DFT results

the reaction Rh(cyclo[C(CHCH3)CHCHCHCH])(chd)* → Rh(chd)* + cyclo[C(CHCH3)CHCHCHCH]* on Rh(100) (chd: 1,3-cyclohexadiene) was studied in harmonic transition-state theory on optB88-vdW//rev-vdW-DF2 (remark: the same calculation in rev-vdW-DF2 missed its lab check on barriers; the barrier may be far too high, as the path may not begin at the reactant's lowest pose; the path may not begin at the reactant's pose; DFT didn't follow the whole path), where its log10 of the backward rate constant in s⁻¹ (300 °C, per site at unit coverages) equals 7.4.

the reaction SiH4* → SiH3* + H* on Ru(0001) precovered with 1.3 hfac per nm² (1.59 nm² cell, hfac: hexafluoroacetylacetonate) was studied in harmonic transition-state theory on optB88-vdW//rev-vdW-DF2 (remark: the same calculation in rev-vdW-DF2 missed its lab check on clean surfaces' barriers; no saddle, as the path falls straight to the products; may be too fast, as any rise to the separated fragments isn't counted; a reactant or product has no intact minimum), where its log10 of the backward rate constant in s⁻¹ (300 °C, per site at unit coverages) equals 11.1.